Nb3CoC4 in Pm-3m, #221 | HSE (remark: doubtful: the cell and its end members may not have kept one structure) | energy of mixing from NbC and CoC in the Fm-3m structure: 1.720 meV/atom